compound & space group & system & theory & remark & result \\
\hline
amorphous HfO2 on monolayer WS2 & - & W atom (bonded to 5 S at 2.37 to 2.41 Å; 2.4 Å from the defect's centre; 3.0 Å into the monolayer WS2 from the other interface) at an S vacancy (charge -1; spin moment 1 μB; 1.5 Å into the monolayer WS2 from the interface) in a stack & r2SCAN ΔSCF on HSE06+D3(BJ) geometries & atoms' shifts narrowly missed their lab check; one small model of the interface; the mean of any spin-split line & W 4f core-level shift vs. the average line in pristine monolayer WS2 -0.90 eV \\
Al(CH3)2Cl adsorbed at Al/Ni-terminated NiAl(110) with 3.0 nm⁻² of pre-adsorbed Me-amd & - & 1.64 nm² cell, Me-amd: N,N'-dimethylacetamidinate & r2SCAN+rVV10//rev-vdW-DF2 & the same calculation in rev-vdW-DF2 missed its lab check on clean surfaces; the clean surface's cell may differ in width; it binds differently on the clean surface & change in adsorbate binding energy from the clean surface (positive = weakened, negative = strengthened) 0.72 eV \\
ZrSi2 & Cmcm & cleavage on the (001) plane, C49 structure, axes c < a < b, cut between atomic planes 1.83 Å apart, with Zr and Si outermost on both sides & r2SCAN meta-GGA & - & unrelaxed E_sep (opening δ = 1.05 Å) 2.355 J m-2; unrelaxed E_sep (opening δ = 1.4 Å) 2.771 J m-2; unrelaxed E_sep (opening δ = 1.9 Å) 3.065 J m-2; unrelaxed E_sep (opening δ = 2.6 Å) 3.255 J m-2; unrelaxed E_sep (opening δ = 3.6 Å) 3.385 J m-2; unrelaxed cleavage energy at full separation 3.452 J m-2 \\
niobium carbide NbC & Fm-3m, No. 225 & vacancy-mediated In diffusion, Nb-site species + V_Nb pair, chemical-potential range cut off by elemental precipitation or spontaneous vacancies, stability against other compounds not imposed & r2SCAN meta-GGA & this method missed its lab check; an upper bound; diffusion in real samples may be far faster & activation energy of diffusion with equilibrium vacancies, Nb-rich 7.16 eV; activation energy of diffusion with equilibrium vacancies, C-rich 7.10 eV \\
diffusion of the pair of substitutional Sn and a vacancy on Cu sites along the (211) twin boundary in θ-CuAl2 & - & - & RPBE & not checked against measurements; the defect's lowest form includes an antisite, and might come apart & segregation energy of the defect from the CuAl2 lattice interior (negative = trapped at the boundary) -0.53 eV \\
amorphous In-Ga-Zn-O (In:Ga:Zn = 1:1:4) & - & 11 O atoms (those within 4 Å of the defect) at interstitial H (charge -1; as H on metal; nearest metals Zn at 1.6 Å, Zn at 1.7 Å, Ga at 3.0 Å, Ga at 3.1 Å and Zn at 3.6 Å) & r2SCAN meta-GGA & not checked against measurements; a learned potential made the glass; usually not the lowest form at this charge; without the cell's charged background, about 0.2 eV higher per unit of positive charge & average defect-induced change in the initial-state O 1s binding energy of the same atoms 0.07 eV \\
Ag & Fm-3m, No. 225 & fully relaxed (110)[001] shear deformation & DFT (PBEsol) & the same calculation in r2SCAN missed its lab check; in r2SCAN an instability sets in before the peak & ideal shear strength τ_max (first peak of true stress vs. strain) 8.37 GPa \\
fluorinated m-HfO2(001) with 7.6 bridging F/nm² & - & Cl atom (bonded to Al) of intact adsorbed AlCl3, adsorbed at an areal density of 0.95/nm² & PBEsol ΔSCF on r2SCAN+rVV10 geometries & its lab check passed, but had no case like this; one of several forms of this termination; the surface is metastable, as it has a lower form & BE(Cl 2p3/2) relative to E_vac of the surface prior to adsorption (single-line experimental calibration) 204.45 eV \\
one Ti atom on free-standing pristine monolayer 1H-WSe2, at 4% biaxial tension & - & - & RPBE on r2SCAN+rVV10 geometries & the same calculation in r2SCAN+rVV10 missed its lab check; at its deepest site the atom has taken the place of one W, which it pushed off & −ΔE_ads at the most stable site, relative to the free atom 3.20 eV \\
hafnium zirconium oxide HfZrO4 & Pc, No. 7 & C_O-C_O complex, polar orthorhombic phase, Hf and Zr in alternate (001) planes, charge -1, spin 1/2, on the O site with 2 Hf and 2 Zr at a mean 2.19 Å and the O site with 2 Hf and 2 Zr at a mean 2.19 Å, about C1 symmetry, nucleus: Hf with 6 O at 2.04 to 2.42 Å and 1 C at 2.56 Å, 2.56 Å from the atom with the most spin & DD-PBE0 on HSE06 geometries & hardly checked against measurements for such a metal; this charge is never the stable one; the orbital term is left out, and may be large; the isotropic part lacks core polarization & A_iso(¹⁷⁷Hf) 47.3 MHz; ¹⁷⁷Hf dipolar HFC A_dip (A∥ = A_iso + 2A_dip) 6.03 MHz \\
polar o-Hf0.5Zr0.5O2 with 18.8% of the cations replaced by Tb and 4.69% of the O sites left vacant as compensation & - & cell and ions relaxed to zero stress, single Hf13Zr13Tb6O61 SQS cell, single-domain state, 1 along the long axis, 3 along P measured from the fluorite phase & DFT (PBEsol) & not checked against measurements; the polar phase is strongly distorted; a more distorted form of the stress-free polar phase is lower & piezoelectric modulus d33 -1.0 pm/V; piezoelectric modulus d31 3.8 pm/V; piezoelectric modulus d32 -1.9 pm/V; piezoelectric modulus d15 2.0 pm/V; piezoelectric modulus d24 10.9 pm/V; d33,f of a substrate-clamped film along the c axis -0.65 pm/V \\
HI* dissociation to H* + I* on Si-terminated tetragonal MoSi2(112) at a preadsorbed I density of 6.5 nm⁻² & - & in-plane cell area 1.24 nm² & harmonic transition-state theory on r2SCAN+rVV10//rev-vdW-DF2 & the same calculation in rev-vdW-DF2 missed its lab check on clean surfaces' barriers; the surface itself rearranges; the layer has a lower arrangement that the search missed & log₁₀ of the forward rate constant kf (s⁻¹) at 200 °C 8.6; log₁₀ of the forward rate constant kf (s⁻¹) at 300 °C 9.2; log₁₀ of the forward rate constant kf (s⁻¹) at 400 °C 9.7 \\
bare TiN(100) surface & - & C atom (in CH3; bonded to 3 H, and to Ti of the surface) of the adsorbed product of the step AlMe2(OiPr) → AlMe(OiPr)* + Me*, adsorbed at an areal density of 0.86/nm² & RPBE ΔSCF on r2SCAN+rVV10 geometries & not checked against measurements; the program warned about the relaxation's electronic state; the product may have lower forms; the hole is probably overscreened in this small cell & C 1s core-level shift vs. C bonded to 3 H and Al in gaseous AlMe2(OiPr) (adsorbate-free surface work function added) -3.74 eV \\
β-Ga2O3 (010), clean surface & - & reaction GaCl3(en)* + 3 H* (on O) → Ga vacancy holding 3 H + GaCl3(en)(g) (en = ethylenediamine) at a top Ga atom (originally bonded to 3 O), surface area of 1.37 nm² per cell & r2SCAN+rVV10 & not checked against measurements; a state may be metastable; the surface is metastable, as it has a lower form & etch product desorption energy 4.14 eV \\
an adatom of Sb on free-standing monolayer GaSe & - & - & dielectric-dependent range-separated hybrid r2SCAN & the same atoms are lower as another defect; such values missed their lab check & acceptor level (0/-) above Ev 3.26 eV; acceptor level (0/-) below Ec 0.48 eV; ε(0/-1) − E_vac -3.53 eV \\
Zr & P6_3/mmc, No. 194 & vacancy-mediated Y diffusion, Zr-site substitutional–vacancy pair, vacancy also on the Zr site & RPBE on r2SCAN geometries & not checked against measurements & activation energy for migration within the (001) plane 0.68 eV; upper bound on the 3D migration barrier 0.72 eV; highest transition-state energy among the impurity hops, referenced to the ground-state impurity–vacancy complex 0.41 eV; binding energy of the solute–vacancy pair (positive values mean binding) 0.14 eV \\
quartz-type GeO2 & - & F_O, total magnetic moment 0 μB for q = +1 and 1 μB for q = 0 & HSE06 + one-dimensional multiphonon theory & one charge is never the lowest (negative U); one vibration describes it poorly; from an extrapolated curve; other routes probably dominate; such values missed their lab check badly, and real capture can be far faster & σn (direct multiphonon, 300 K, q = +1) 3.1e-15 cm²; σn (direct multiphonon, 150 K, q = +1) 5.2e-17 cm²; σn (direct multiphonon, 450 K, q = +1) 1.6e-14 cm²; Cn (300 K, direct multiphonon capture, defect charge q = +1 before capture) 5.6e-08 cm³/s; activation energy of the electron capture cross-section near 300 K, charge state +1 0.12 eV \\
magnesium zinc selenide MgZn7Se8 & F-43m, No. 216 & N_i, ordered phase of the alloy & r2SCAN meta-GGA & - & r_min(N–Se), charge state q = +1 1.75 Å; r_min(N–Se), charge state q = 0 1.84 Å; r_min(N–Zn), charge state q = -1 1.92 Å \\
CH3 loss from Si(CH3)(OC(CH3)(CHC(CH3)(O)))* on Pt(111) to give SiOC(CH3)(CHC(CH3)(O))* and CH3* & - & - & harmonic transition-state theory on optB88-vdW//rev-vdW-DF2 & the same calculation in rev-vdW-DF2 missed its lab check on barriers; the barrier may be too low, as DFT didn't follow the whole path & log₁₀ of the forward rate constant kf (s⁻¹) at 200 °C -3.3; log₁₀ of the forward rate constant kf (s⁻¹) at 300 °C -0.6; log₁₀ of the forward rate constant kf (s⁻¹) at 400 °C 1.3; log10 of the site-normalized backward rate constant in s⁻¹ at unit coverages, 300 °C 4.5 \\
intermetallic Mo3Al & Pm-3n, No. 223 & vacancy-mediated Bi diffusion, Mo-site substitutional–vacancy pair, vacancy also on the Mo site & r2SCAN meta-GGA & not checked against measurements; an upper bound; activation energies built on it missed their lab check & activation energy for migration in three dimensions 4.42 eV; highest transition-state energy among the impurity hops, referenced to the ground-state impurity–vacancy complex 3.40 eV \\
intermetallic Al3Sc & Pm-3m, No. 221 & vacancy-mediated Hf diffusion, starting from Hf_Al + V_Al, lowest-energy pair with Hf moved to the Sc site & r2SCAN meta-GGA & - & q_Bader(Hf) at the transition state 0.36 e; m_Hf at the TS 0 μ_B; relaxation volume ΔV_rel at the transition state 13.7 Å3; closest Hf-Al contact in the saddle-point configuration 2.82 Å; closest Hf-Sc contact in the saddle-point configuration 2.97 Å \\
7-cation-layer free-standing (0001) slab of hexagonal wurtzite ZnO (P63mc) & - & 2×2 cell, with 2 × (OH⁻ added on the positive face and H⁺ added on the negative face), doped with 2 N for O and 1 O vacancy per 36 Å² cell, dopants in the outermost cation layer at the polarization's positive face & PBEsol on r2SCAN+rVV10 geometries & not checked against measurements; sensitive to the arrangement of H & change in E_vac(positive polar face) − E_vac(negative polar face) due to doping 0.48 eV \\
V_O defect in the vicinity of the interface between Al2O3 and the As-terminated (001) surface of In0.5Ga0.5As & - & 1.8 Å into the amorphous Al2O3 from interface 1, the upper As-terminated (001) face of In0.5Ga0.5As against Al2O3, total charge 0, reaction: the O vacancy + H2 → 2 H on its cations & r2SCAN+rVV10 + transition-state theory with a kT/h prefactor & one path at one site in one model; not checked against measurements & log10 kr (s⁻¹, ZPE-corrected, T = 125 °C) -10.0; log10 kr (s⁻¹, ZPE-corrected, T = 400 °C) -0.4 \\
V2N & P-31m & In migration by the vacancy mechanism, on V's site, paired with a vacancy of V, rich limits set by the pure elements or spontaneous vacancies, ignoring other compounds & PBEsol on r2SCAN geometries & the same calculation in r2SCAN missed its lab check; diffusion in real samples may be far faster & activation energy of diffusion with equilibrium vacancies, V-rich 5.34 eV; activation energy of diffusion with equilibrium vacancies, N-rich 3.66 eV \\
bixbyite In2O3 & Ia-3, No. 206 & Ir_In, In site, CN = 6 (O), d_avg = 2.18 Å, M = 1 μB (q = +1), 0 μB (q = 0) & HSE06 hybrid DFT & such values missed their lab check & E_rel (q = +1, from the q = 0 geometry) 0.70 eV; SHR in charge state +1, from the geometry of charge state 0 13; effective phonon energy ħΩ in charge state +1, along the +1/0 configuration coordinate 48 meV; E_rel (q = 0, from the q = +1 geometry) 0.71 eV; SHR in charge state 0, from the geometry of charge state +1 14; effective phonon energy ħΩ in charge state 0, along the +1/0 configuration coordinate 46 meV \\
amorphous In-Ga-Zn-O (In:Ga:Zn = 1:3:2) & - & O atom (bonded to 2 Ga and 1 Zn; 3.91 Å from the defect) at interstitial H (charge -1; as a hydroxyl; nearest metals Ga at 2.5 Å, Zn at 2.5 Å, Zn at 2.6 Å, Ga at 2.7 Å and In at 2.9 Å) & r2SCAN meta-GGA & not checked against measurements; a learned potential made the glass; metals trap two of the electrons, and in HSE06 such forms are almost never as stable as charge +1; includes a lasting rearrangement of the glass; without the cell's charged background, about 0.2 eV higher per unit of positive charge; with the core hole its sign may differ & initial-state O 1s binding energy relative to the average for oxygen in the defect-free film -0.27 eV; initial-state contribution to the O 1s binding energy shift, referenced to the same atom with no defect present -0.02 eV \\
4H-SiC(11-20), clean before adsorbing 1.9 F nm⁻² & - & reaction HF(g) → F(surface) + 1/2 H2(g), surface area of 1.07 nm² per cell & rev-vdW-DF2//r2SCAN+rVV10 & r2SCAN+rVV10 missed its lab check on metals & integral reaction energy at this coverage, averaged from zero coverage -1.69 eV \\
pristine Ir(111) slab & - & band of the scissor of CH2 bonded to C and Ir (one mode per cell) at the reacting site before the step ZnEt* → Zn* + Et* (earlier: ZnEt2 dissociates at its bond to Et), in-plane cell area of 1.0 nm² & r2SCAN+rVV10 & such values missed their lab check in r2SCAN+rVV10; noisy force constants & harmonic vibrational wavenumber ν̃ 1425 cm-1 \\
amorphous oxide of Ga and Zn in the atomic ratio 5:1 & - & H atom (of a hydroxyl; nearest O at 0.972 and 2.20 Å; its O has Ga at 1.87 Å (which has 4 O), Ga at 2.19 Å (5 O)) at interstitial H (charge +1; as a hydroxyl; nearest metals Ga at 2.3 Å, Ga at 2.8 Å, Ga at 2.9 Å, Zn at 2.9 Å and Ga at 3.1 Å) & LAK on r2SCAN geometries & such values missed their lab check, which had only other elements; a learned potential made the glass & ²H quadrupole coupling constant C_Q 0.280 MHz; electric field gradient asymmetry parameter 0.06 \\
a single Rh adatom on Fe(100) & - & - & transition-state theory on RPBE & the same calculation in r2SCAN+rVV10 missed its lab check on barriers; the prefactor is assumed, and may be tenfold off & site-exchange rate per path with a top-layer atom, 25 °C 2.2e-06 s⁻¹; site-exchange rate per path with a top-layer atom, 100 °C 0.0097 s⁻¹; site-exchange rate per path with a top-layer atom, 250 °C 140 s⁻¹; site-exchange rate per path with a top-layer atom, 400 °C 28000 s⁻¹ \\
sapphire (Al2O3) & - & Au_Al, total magnetic moment 0 μB for q = +2 and 1 μB for q = +1 & r2SCAN + one-dimensional multiphonon theory with HSE06 coupling & the carrier changes its orbital on the way; such values missed their lab check badly, and real capture can be far faster & direct nonradiative multiphonon hole capture cross section at T = 300 K, initial charge state +1 8.2e-21 cm² \\
short-circuited Mo(110)/ZrO2(001)/Mo(110) capacitor with a polar Pca2_1 film & - & 8 cation planes thick, bcc Mo strained to fit the film, abrupt single-domain model, polarization counted from cubic fluorite, with 1/2 O added for each outermost cation at its top interface, polarized away from the top interface, planes counted from the interface that the polarization points away from & r2SCAN+rVV10 & not checked against measurements & mean cation Bader charge q_Bader in cation plane 1 2.59 e; mean cation Bader charge q_Bader in cation plane 2 2.68 e; mean cation Bader charge q_Bader in cation plane 3 2.68 e; mean cation Bader charge q_Bader in cation plane 4 2.68 e; mean cation Bader charge q_Bader in cation plane 5 2.68 e; mean cation Bader charge q_Bader in cation plane 6 2.68 e \\